Computed values

compound  space group  theory  result
B2 Fe5 Hf2 Mo1  P4/mbm  r2SCAN meta-GGA  nearest neighbours (Fe–B) 2.10 Å; nearest neighbours (Mo–Fe) 2.51 Å; nearest neighbours (Hf–B) 2.57 Å
Ca1 Ge4 Ir2  Pnma  r2SCAN meta-GGA  nearest neighbours (Ir–Ge) 2.52 Å; nearest neighbours (Ca–Ge) 2.92 Å
C9H10NO12Pr  P-1  r2SCAN+rVV10  nearest neighbours (H–O) 0.97 Å; nearest neighbours (H–C) 1.08 Å; nearest neighbours (C–O) 1.23 Å; nearest neighbours (N–C) 1.33 Å; nearest neighbours (C–C) 1.39 Å; nearest neighbours (Pr–O) 2.46 Å
Ba2YCr3O8  P4/mmm  r2SCAN+U  nearest neighbours (Cr–O) 1.87 Å; nearest neighbours (Y–O) 2.41 Å; nearest neighbours (Ba–O) 2.72 Å
Ba1 Cu1 O7 P2  P-1  r2SCAN meta-GGA  nearest neighbours (P–O) 1.49 Å; nearest neighbours (Cu–O) 1.94 Å; nearest neighbours (Ba–O) 2.70 Å
Ba4 Ge1 I2 S1  P2/m  r2SCAN+rVV10  nearest neighbours (Ba–Ge) 3.18 Å; nearest neighbours (Ba–S) 3.22 Å; nearest neighbours (Ba–I) 3.65 Å
C14H18Cl2N2O2  P-1  r2SCAN+rVV10  nearest neighbours (H–N) 1.02 Å; nearest neighbours (C–H) 1.08 Å; nearest neighbours (C–O) 1.23 Å; nearest neighbours (C–C) 1.39 Å; nearest neighbours (C–Cl) 1.81 Å
Al2 Co3 Mo1  P4/mmm  r2SCAN meta-GGA  nearest neighbours (Co–Al) 2.44 Å; nearest neighbours (Mo–Co) 2.61 Å
Ba3 Cu2 K2 S10 Sb2  C2/m  r2SCAN+rVV10  nearest neighbours (S–S) 2.15 Å; nearest neighbours (Cu–S) 2.25 Å; nearest neighbours (Sb–S) 2.43 Å; nearest neighbours (Ba–S) 3.17 Å; nearest neighbours (K–S) 3.31 Å
Al3 C3 Cr2 Nb4  C2/c  r2SCAN meta-GGA  nearest neighbours (Cr–C) 2.06 Å; nearest neighbours (Nb–C) 2.14 Å; nearest neighbours (Cr–Al) 2.74 Å
Al3 Cl1 Ge3 Na4 O12  P-43n  r2SCAN meta-GGA  nearest neighbours (Ge–O) 1.74 Å; nearest neighbours (Al–O) 1.75 Å; nearest neighbours (Na–O) 2.31 Å; nearest neighbours (Na–Cl) 2.71 Å
ordered Ga0.125Al0.875  Fm-3m  r2SCAN meta-GGA  nearest neighbours (Al–Al) 2.83 Å; nearest neighbours (Ga–Al) 2.83 Å
O8 Tc2 Yb1  P-3m1  r2SCAN+rVV10  nearest neighbours (Tc–O) 1.69 Å; nearest neighbours (Yb–O) 2.25 Å
La2 Pd2 Rh1  Amm2  r2SCAN meta-GGA  nearest neighbours (Rh–Pd) 2.72 Å; nearest neighbours (La–Rh) 2.85 Å; nearest neighbours (La–Pd) 3.00 Å
Al2 Co1 F9  C2/m  r2SCAN+U  nearest neighbours (Al–F) 1.78 Å; nearest neighbours (Co–F) 1.89 Å
Al3 Cu1 Ga4 La2  P-4m2  r2SCAN meta-GGA  nearest neighbours (Ga–Al) 2.51 Å; nearest neighbours (Cu–Ga) 2.56 Å; nearest neighbours (La–Al) 3.31 Å
Ru4 Y1 Zr1  F-43m  r2SCAN meta-GGA  nearest neighbours (Ru–Ru) 2.61 Å; nearest neighbours (Y–Ru) 3.07 Å; nearest neighbours (Zr–Ru) 3.07 Å
Ag4 Ca3 Cu2  C2/m  r2SCAN meta-GGA  nearest neighbours (Cu–Ag) 2.58 Å; nearest neighbours (Ca–Ag) 3.07 Å
Al1 Pt1 Ti2  Immm  r2SCAN meta-GGA  nearest neighbours (Ti–Pt) 2.74 Å; nearest neighbours (Pt–Al) 2.75 Å
F8 K1 Na1 Y2  Pmmm  r2SCAN meta-GGA  nearest neighbours (Y–F) 2.28 Å; nearest neighbours (Na–F) 2.46 Å; nearest neighbours (K–F) 2.55 Å
Li3 Mn1 N2  Cmcm  r2SCAN meta-GGA  nearest neighbours (Mn–N) 1.69 Å; nearest neighbours (Li–N) 2.05 Å
In2 La1 Pt3  Pnma  r2SCAN meta-GGA  nearest neighbours (Pt–In) 2.71 Å; nearest neighbours (La–Pt) 3.01 Å
Cu7 Pd1  Fm-3m  r2SCAN meta-GGA  nearest neighbours (Cu–Cu) 2.57 Å; nearest neighbours (Pd–Cu) 2.57 Å
Co2 Ni1 Pd1 Te6  R3  r2SCAN meta-GGA  nearest neighbours (Co–Te) 2.56 Å; nearest neighbours (Ni–Te) 2.57 Å; nearest neighbours (Pd–Te) 2.68 Å